Sc2Ge2S5 (space group P-3m1) | HSE06 | calculated lowest direct band-gap energy E_dir 1.377 eV